Computed values

Within PBEsol on HSE06 geometries, the Hf_{Al}–H_{i} pair in α-alumina (charge +1, spin 1/2, about C1 symmetry, nucleus: O with 3 Al at 1.86 to 1.99 Å, 1 Hf at 2.00 Å and 1 H at 2.10 Å, 2.1 Å from the atom with the most spin, mean of 2 alike) (remark: this charge is never the stable one; the sign means little, as η is near 1) is found to have a ¹⁷O quadrupolar coupling constant C_Q of 2.16 MHz.
The F_{O}–Ti_{Hf} pair in monoclinic hafnium oxide (charge -1, spin 1, on the O site with 3 Hf at a mean 2.08 Å, about C1 symmetry, nucleus: O with 2 Hf at 1.98 to 2.06 Å and 1 Ti at 2.13 Å, 2.13 Å from the atom with the most spin) was studied in PBEsol on HSE06 geometries (remark: the sign means little, as η is near 1), where its ¹⁷O quadrupolar coupling constant C_Q equals 0.35 MHz.
The Al_{Si}–Al_{Si} pair in zirconium silicate (space group #141) (charge -1, spin 1/2, about Cs symmetry, nucleus: O with 1 Al at 1.81 Å and 2 Zr at 2.22 to 2.34 Å, with the most spin) was studied in r2SCAN on HSE06 geometries (remark: this charge is never the stable one), where its ¹⁷O quadrupolar coupling constant C_Q equals -10.7 MHz and its ∫(ρ↑ − ρ↓) dV over the atom's Voronoi cell equals 0.651 electrons.
Within r2SCAN on HSE06 geometries, the F_{O}–Y_{Hf} pair in hafnon (hafnium silicate) (charge +1, spin 1/2, about Cs symmetry, nucleus: O with 1 Si at 1.61 Å, 1 Y at 2.20 Å and 1 Hf at 2.23 Å, 2.98 Å from the atom with the most spin, mean of 2 alike) (remark: the sign means little, as η is near 1) is found to have a ¹⁷O quadrupolar coupling constant C_Q of -2.22 MHz.
The C_{O}–Ta_{Hf} pair in HZO (space group #7) (polar orthorhombic phase, Hf and Zr in alternate (001) planes, charge 0, spin 1/2, on the O site with 2 Hf and 1 Zr at a mean 2.11 Å, about C1 symmetry, nucleus: O with 2 Zr at 2.03 to 2.15 Å and 1 Hf at 2.12 Å, 2.91 Å from the atom with the most spin) was studied in r2SCAN on HSE06 geometries (remark: this charge is never the stable one), where its ¹⁷O quadrupolar coupling constant C_Q equals 1.46 MHz and its ∫(ρ↑ − ρ↓) dV over the atom's Voronoi cell equals 0.020 electrons.
Be on Ga's site next to S on O's site in beta-Ga2O3 (space group C2/m) (charge 0, spin 1/2, on the Ga site with 4 O at a mean 1.84 Å and the O site with 3 Ga at a mean 1.91 Å, about Cs symmetry, nucleus: O with 3 Ga at 1.84 to 1.95 Å, 2.89 Å from the atom with the most spin, mean of 2 alike) was studied in r2SCAN on HSE06 geometries (remark: this charge is never the stable one), where its ¹⁷O quadrupolar coupling constant C_Q equals 5.03 MHz and its ∫(ρ↑ − ρ↓) dV over the atom's Voronoi cell equals 0.047 electrons.
Al on Zr's site next to Cl on O's site in monoclinic ZrO2 (space group P21/c) (charge +1, spin 1/2, on the O site with 3 Zr at a mean 2.09 Å, about C1 symmetry, nucleus: O with 1 Al at 1.97 Å and 3 Zr at 2.18 to 2.60 Å, 2.65 Å from the atom with the most spin) was studied in r2SCAN on HSE06 geometries (remark: this charge is never the stable one; the sign means little, as η is near 1), where its ¹⁷O quadrupolar coupling constant C_Q equals 1.48 MHz.
The N_{O}–Na_{i} pair in quartz (silica) (space group #154) (charge +1, spin 1/2, about C1 symmetry, nucleus: O with 2 Si at 1.61 Å, 2.67 Å from the atom with the most spin) was studied in r2SCAN on HSE06 geometries, where its ¹⁷O quadrupolar coupling constant C_Q equals -4.98 MHz and its ∫(ρ↑ − ρ↓) dV over the atom's Voronoi cell equals 0.029 electrons.
Within HSE06, Si on Ge's site next to a vacancy of Ge in rutile GeO2 (space group P42/mnm) (charge -2, spin 1, about C1 symmetry, nucleus: O with 1 Si at 1.80 Å and 1 Ge at 1.93 Å, 4.16 Å from the atom with the most spin) (remark: the sign means little, as η is near 1) is found to have a ¹⁷O quadrupolar coupling constant C_Q of -13.1 MHz and a η of 0.96.
Within r2SCAN on HSE06 geometries, the Al_{Y}–N_{O} pair in cubic yttrium oxide (space group #206) (charge 0, spin 1/2, on the Y site with 6 O at a mean 2.28 Å, about C1 symmetry, nucleus: O with 3 Y at 2.17 to 2.20 Å, 2.83 Å from the atom with the most spin) is found to have a ¹⁷O quadrupolar coupling constant C_Q of 0.90 MHz and a ∫(ρ↑ − ρ↓) dV over the atom's Voronoi cell of 0.054 electrons.
The C_{O}–H_{i} pair in c-indium oxide (charge 0, spin 1/2, about C1 symmetry, nucleus: O with 4 In at 2.15 to 2.24 Å, 2.94 Å from the atom with the most spin) was studied in r2SCAN on HSE06 geometries (remark: this charge is never the stable one), where its ¹⁷O quadrupolar coupling constant C_Q equals -1.18 MHz and its ∫(ρ↑ − ρ↓) dV over the atom's Voronoi cell equals 0.090 electrons.
Pt on Zn's site in wurtzite ZnO (space group P63mc) (charge -1, spin 1/2, about Cs symmetry, nucleus: O with 3 Zn at 1.95 Å and 1 Pt at 2.29 Å, 2.29 Å from the atom with the most spin) was studied in r2SCAN on HSE06 geometries, where its ¹⁷O quadrupolar coupling constant C_Q equals -2.25 MHz and its ∫(ρ↑ − ρ↓) dV over the atom's Voronoi cell equals 0.149 electrons.
Within r2SCAN on HSE06 geometries, Ti on La's site in hexagonal La2O3 (space group P-3m1) (charge 0, spin 1/2, about Cs symmetry, nucleus: O with 1 Ti at 1.91 Å and 3 La at 2.50 to 2.58 Å, 1.91 Å from the atom with the most spin, mean of 2 alike) is found to have a ¹⁷O quadrupolar coupling constant C_Q of -0.17 MHz and a ∫(ρ↑ − ρ↓) dV over the atom's Voronoi cell of -0.005 electrons.
Within HSE06, Ru on Ti's site in rutile TiO2 (space group P42/mnm) (charge 0, spin 1, about D2h symmetry, nucleus: O with 3 Ti at 1.91 to 1.99 Å, 5.39 Å from the atom with the most spin, mean of 4 alike) (remark: the sign means little, as η is near 1) is found to have a ¹⁷O quadrupolar coupling constant C_Q of 1.72 MHz and a η of 0.92.